First-principles data

glassy Si22.6Al19.2O26.8N31.4
functional: r2SCAN
remark: a learned potential made the glass
ε_s: 8.07

amorphous H40Si23C22N15 at 2.489 g/cm³
functional: r²SCAN with HSE06's shift
remark: a learned potential made the glass; this method failed a lab check: refractive index
index of refraction at 633 nm: 2.208

glassy Se-Ge-Te (31 at.% Ge and 19 at.% Te, balance Se)
functional: r²SCAN+rVV10
remark: a learned potential made the glass
density ρ: 4.563 g/cm^3
Young's modulus: 17.8 GPa
mean coordination number (MCN): 2.63
mean bond distance: 2.453 angstrom
formation energy relative to the pure elements: -0.137 eV/atom

amorphous Ge25S50Te25
functional: r²SCAN with HSE06's shift
remark: a learned potential made the glass
index of refraction at 1550 nm: 2.616

glassy silicon aluminum yttrium oxide (Si0.415Al0.405Y0.18O1.707)
functional: HSE06
remark: a learned potential made the glass
calculated band gap including tail states: 5.49 eV

amorphous B78Si13H9 at 1.985 g/cm³
functional: r²SCAN+rVV10
remark: a learned potential made the glass
Young's modulus: 177 GPa
mean coordination number (MCN): 5.56
mean bond distance: 1.859 angstrom
formation energy relative to the pure elements: 0.223 eV/atom
hydrostatic stress (compression positive): -5.4 GPa

glassy silicon potassium phosphorus oxide (Si0.57K0.3P0.13O1.615)
functional: r²SCAN+rVV10
remark: a learned potential made the glass
density ρ: 2.348 g/cm^3
Young's modulus: 39.3 GPa
⟨CN_cation⟩: 4.93
mean bond distance: 2.154 angstrom
formation energy relative to the pure elements: -2.76 eV/atom

glassy Si36.2O46.6N17.2
functional: r2SCAN
remark: a learned potential made the glass
ε_s: 4.94

melt-quenched amorphous Co-B-Hf (22 at.% B and 5 at.% Hf, balance Co)
functional: r2SCAN
remark: a learned potential made the glass
density ρ: 8.932 g/cm^3
mean coordination number (MCN): 12.0
mean bond distance: 2.420 angstrom
formation energy relative to the pure elements: -0.0280 eV/atom

glassy Hf-Lu-O (cation ratio Hf:Lu = 79:21)
functional: r²SCAN with HSE06's shift
remark: a learned potential made the glass
calculated E_Tauc: 5.54 eV
index of refraction at 633 nm: 2.053

amorphous Si63Al37 oxynitride with 61% N
functional: r²SCAN with HSE06's shift
remark: a learned potential made the glass
calculated E_Tauc: 4.84 eV
index of refraction at 633 nm: 1.877

glassy zinc germanium aluminum oxide (Zn0.6Ge0.26Al0.14O1.33)
functional: r²SCAN with HSE06's shift
remark: a learned potential made the glass
index of refraction at 633 nm: 1.871

glassy Se-Sb-As (42 at.% Sb and 11 at.% As, balance Se)
functional: r2SCAN
remark: a learned potential made the glass
ε_s: 27.5

glassy Si30.3Zr6.4B3.2O24N36.1
functional: r²SCAN+rVV10
remark: a learned potential made the glass
density ρ: 3.187 g/cm^3
Young's modulus: 150 GPa
⟨CN_cation⟩: 4.19
mean bond distance: 1.784 angstrom
formation energy relative to the pure elements: -1.83 eV/atom

glassy silicon boron phosphorus oxide (Si0.51B0.39P0.1O1.855)
functional: r2SCAN
remark: a learned potential made the glass
ε_s: 3.82

amorphous Sb26Ge15Se50Te9
functional: r²SCAN with HSE06's shift
remark: a learned potential made the glass
index of refraction at 1550 nm: 3.195

amorphous Ge30Te40Se30
functional: r²SCAN+rVV10
remark: a learned potential made the glass
density ρ: 4.883 g/cm^3
Young's modulus: 17.5 GPa
mean coordination number (MCN): 2.62
mean bond distance: 2.538 angstrom
formation energy relative to the pure elements: -0.0503 eV/atom

amorphous La50Hf28Bi22 oxide
functional: r²SCAN+rVV10
remark: a learned potential made the glass
density ρ: 7.529 g/cm^3
Young's modulus: 75.4 GPa
⟨CN_cation⟩: 6.11
mean bond distance: 2.336 angstrom
formation energy relative to the pure elements: -3.22 eV/atom

glassy Si30Al11.6O20.4N38
functional: r²SCAN with HSE06's shift
remark: a learned potential made the glass
calculated E_Tauc: 4.98 eV
index of refraction at 633 nm: 1.858

glassy Si41O13N46
functional: r2SCAN
remark: a learned potential made the glass
ε_s: 7.36

glassy zinc tungsten indium oxide (Zn0.75W0.14In0.11O1.335)
functional: r2SCAN
remark: a learned potential made the glass
ε_s: 14.3

glassy Hf22.7Lu18.6O29.3N29.3
functional: r2SCAN
remark: a learned potential made the glass
ε_s: 20.6

melt-quenched amorphous Co3P
functional: r2SCAN
remark: a learned potential made the glass
density ρ: 7.927 g/cm^3
mean coordination number (MCN): 11.8
mean bond distance: 2.464 angstrom
formation energy relative to the pure elements: -0.163 eV/atom

glassy silicon potassium boron phosphorus oxide (Si0.5K0.29B0.14P0.07O1.53)
functional: r2SCAN
remark: a learned potential made the glass
ε_s: 5.43

amorphous Zn50Ge19W16Hf15 oxide
functional: r²SCAN with HSE06's shift
remark: a learned potential made the glass
calculated E_Tauc: 4.13 eV
index of refraction at 633 nm: 1.967

amorphous Si-Al-Ca-O (cation ratio Si:Al:Ca = 69:17:14)
functional: r²SCAN+rVV10
remark: a learned potential made the glass
density ρ: 2.487 g/cm^3
Young's modulus: 69.3 GPa
⟨CN_cation⟩: 4.30
mean bond distance: 1.801 angstrom
formation energy relative to the pure elements: -3.07 eV/atom

glassy Te-Ge-S (33 at.% Ge and 26 at.% S, balance Te)
functional: r²SCAN with HSE06's shift
remark: a learned potential made the glass; this method failed a lab check: Tauc gap, between like materials
calculated E_Tauc: 0.923 eV

glassy S-As-Se (31 at.% As and 26 at.% Se, balance S)
functional: r²SCAN with HSE06's shift
remark: a learned potential made the glass; this method failed a lab check: Tauc gap, between like materials
calculated E_Tauc: 1.87 eV

glassy Te-As (45 at.% As, balance Te)
functional: r²SCAN+rVV10
remark: a learned potential made the glass
density ρ: 5.372 g/cm^3
Young's modulus: 19.3 GPa
mean coordination number (MCN): 2.50
mean bond distance: 2.643 angstrom
formation energy relative to the pure elements: 0.118 eV/atom

glassy B0.505C0.084N0.411:H (5 at.% H, 3.013 g/cm3)
functional: r2SCAN
remark: a learned potential made the glass
ε_s: 9.25

amorphous B46N46H8 at 2.595 g/cm³
functional: r2SCAN
remark: a learned potential made the glass
ε_s: 7.59

glassy aluminum silicon yttrium boron oxide (Al0.5Si0.28Y0.12B0.1O1.64)
functional: r²SCAN+rVV10
remark: a learned potential made the glass
density ρ: 3.082 g/cm^3
Young's modulus: 104 GPa
⟨CN_cation⟩: 4.44
mean bond distance: 1.823 angstrom
formation energy relative to the pure elements: -3.14 eV/atom